Calculated properties

[DFT-r2SCAN] ScAgIn in P-6m2, hexagonal: DOS(E_F) = 0.59 per eV per atom
[DFT-r2SCAN] Zr6Sn2O in P4/mnc: DOS(E_F) = 0.54 per eV per atom
[DFT-r2SCAN] Nb6Cu7 in R-3m: DOS(E_F) = 0.73 per eV per atom
[DFT-r2SCAN] Sc2InO in Cmcm, orthorhombic: DOS(E_F) = 0.41 per eV per atom
[DFT-r2SCAN] CeScGe in I4/mmm, tetragonal: DOS(E_F) = 0.79 per eV per atom
[DFT-r2SCAN] Sc4PtAgAu2 in R-3m, rhombohedral: DOS(E_F) = 0.62 per eV per atom
[DFT-r2SCAN] Y6Ga2S in P21/c, monoclinic: DOS(E_F) = 0.44 per eV per atom
[DFT-r2SCAN] MgHfSn2 in R-3m, rhombohedral: DOS(E_F) = 0.36 per eV per atom
[r2SCAN+rVV10] In4Se in I4/m, tetragonal: DOS(E_F) = 0.38 per eV per atom
[DFT-r2SCAN] Zr4Rh3Pt in Pm: DOS(E_F) = 0.75 per eV per atom
[DFT-r2SCAN] CaLa4Pt4 in I4/m, tetragonal: DOS(E_F) = 0.69 per eV per atom
[DFT-r2SCAN] CoPa2ZrS5 in Cmc21, orthorhombic: DOS(E_F) = 0.39 per eV per atom
[r2SCAN+U] Ba2FeReO6 in I4/mmm, tetragonal: DOS(E_F) = 0.28 per eV per atom
[DFT-r2SCAN] La3ZnIn3 in C2/m: DOS(E_F) = 0.56 per eV per atom
[DFT-r2SCAN] La2Ru in Pnma: DOS(E_F) = 0.44 per eV per atom
[DFT-r2SCAN] NiRh3Ga2 in P4/mmm, tetragonal: DOS(E_F) = 0.43 per eV per atom
[r2SCAN+rVV10] Sn3As2Te6 in P-3, trigonal: DOS(E_F) = 0.071 per eV per atom
[DFT-r2SCAN] Ti2WC3 in C2/m, monoclinic: DOS(E_F) = 0.30 per eV per atom
[DFT-r2SCAN] Hf2Cu2Sn in P4/mbm, tetragonal: DOS(E_F) = 0.30 per eV per atom
[DFT-r2SCAN] Zr4Al11Si in Pmmm: DOS(E_F) = 0.29 per eV per atom
[DFT-r2SCAN] TbPdZn in P-62m, hexagonal: DOS(E_F) = 0.69 per eV per atom
[DFT-r2SCAN] Y4Ag3Ga in R-3m, rhombohedral: DOS(E_F) = 0.69 per eV per atom
[DFT-r2SCAN] NiRhZnGe in I-4m2: DOS(E_F) = 0.35 per eV per atom
[DFT-r2SCAN] AgZn4Al in C2/c, monoclinic: DOS(E_F) = 0.21 per eV per atom
[r2SCAN+rVV10] Ba2ZnSbSe5 in Cmc21, orthorhombic: DOS(E_F) = 0.36 per eV per atom
[DFT-r2SCAN] TiNiP in Pnma, orthorhombic: DOS(E_F) = 0.62 per eV per atom
[DFT-r2SCAN] Ru4Rh3Pt2 in C2/m: DOS(E_F) = 0.94 per eV per atom
[DFT-r2SCAN] Sr2MgPt4As3 in P-4m2: DOS(E_F) = 0.47 per eV per atom
[DFT-r2SCAN] CuInGa in P42/mmc, tetragonal: DOS(E_F) = 0.31 per eV per atom
[DFT-r2SCAN] Ba3Zn3Al in Cmcm, orthorhombic: DOS(E_F) = 0.51 per eV per atom
[DFT-r2SCAN] SrIrPtGa2 in P4/nmm, tetragonal: DOS(E_F) = 0.39 per eV per atom
[DFT-r2SCAN] HfCuSn in P63mc, hexagonal: DOS(E_F) = 0.33 per eV per atom